Computed values

Task: estimate the HSE06 on r2SCAN geometries result for a Zn atom (neighbours O at 1.90, 1.93 and 2.08 Å; H at 1.68 Å; nearest metal Ga at 3.05 Å; 1.68 Å from the defect) at an O vacancy holding one H (charge -1; as H on metal; the missing O was bonded to 2 Ga and 2 Zn; nearest metals Ga at 1.3 Å, Zn at 1.8 Å, Zn at 2.0 Å, Zn at 3.1 Å and Ga at 3.6 Å) in amorphous In-Ga-Zn oxide (In:Ga:Zn = 1:3:6) (remark: such values missed their lab check; a learned potential made the glass; metals trap two of the electrons, and in HSE06 such forms are almost never as stable as charge +1; includes a lasting rearrangement of the glass).
Answer: ⁶⁷Zn NMR quadrupolar coupling parameter C_Q -18.0 MHz and EFG asymmetry parameter η 0.47

Task: estimate the r2SCAN with semicore states result for a Zn atom (bonded to 5 O at 1.92 to 2.23 Å) in amorphous InGaZnO4 of low density (5.53 g/cm³) (defect-free, quenched sample 4) (remark: such values missed their lab check; a learned potential made the glass).
Answer: ⁶⁷Zn NMR quadrupolar coupling parameter C_Q -13.1 MHz

Q: What does HSE06 on r2SCAN geometries give for a Zn atom (bonded to 4 O at 1.85 to 2.06 Å) in a-In–Ga–Zn–O with cation ratio In:Ga:Zn = 1:1:2 (defect-free, quenched sample 2) (remark: such values missed their lab check; a learned potential made the glass; the sign means little, as η is near 1)?
A: The ⁶⁷Zn NMR quadrupolar coupling parameter C_Q is -24.7 MHz.

Q: What does HSE06 on r2SCAN geometries give for a Zn atom (bonded to 4 O at 1.89 to 2.20 Å) in Ga-Zn-O in the amorphous phase (Ga:Zn at. ratio 1:5) (defect-free, quenched sample 2) (remark: such values missed their lab check; a learned potential made the glass)?
A: The ⁶⁷Zn NMR quadrupolar coupling parameter C_Q is 21.3 MHz.

Q: What does HSE06 on r2SCAN geometries give for a Zn atom (bonded to 4 O at 1.96 to 2.01 Å) in In-Zn-O in the amorphous phase (In:Zn at. ratio 1:5) (defect-free, quenched sample 2) (remark: such values missed their lab check; a learned potential made the glass; the sign means little, as η is near 1)?
A: The ⁶⁷Zn NMR quadrupolar coupling parameter C_Q is 15.4 MHz.

Q: What does LAK on r2SCAN geometries give for a Zn atom (neighbours O at 1.94, 1.97, 2.03 and 2.15 Å; nearest metal Zn at 2.72 Å; 3.2 Å from the defect) at an O vacancy (charge +2; the missing O was bonded to 4 Zn; nearest metals Zn at 2.2 Å, Zn at 2.6 Å, Zn at 3.0 Å, Ga at 3.1 Å and Zn at 3.2 Å) in amorphous Ga-Zn oxide (Ga:Zn = 1:2) (remark: such values missed their lab check; a learned potential made the glass)?
A: The ⁶⁷Zn NMR quadrupolar coupling parameter C_Q is 18.9 MHz and the EFG asymmetry parameter η is 0.46.

Q: What does HSE06 on r2SCAN geometries give for a Zn atom (bonded to 5 O at 1.96 to 2.24 Å) in a-In–Ga–Zn–O with cation ratio In:Ga:Zn = 2:1:2 (defect-free, quenched sample 2) (remark: such values missed their lab check; a learned potential made the glass)?
A: The ⁶⁷Zn NMR quadrupolar coupling parameter C_Q is -21.9 MHz.

Task: estimate the r2SCAN meta-GGA result for a Zn atom (bonded to 4 O; 3.26 Å from the defect) at an O vacancy (charge 0; the missing O was bonded to 4 Zn; nearest metals Zn at 1.5 Å, Zn at 1.9 Å, Zn at 2.2 Å, Zn at 2.3 Å and Zn at 3.3 Å) in amorphous In-Zn oxide (In:Zn = 1:3) (remark: such values missed their lab check; a learned potential made the glass; includes a lasting rearrangement of the glass).
Answer: ⁶⁷Zn NMR quadrupolar coupling parameter C_Q 13.1 MHz and EFG asymmetry parameter η 0.34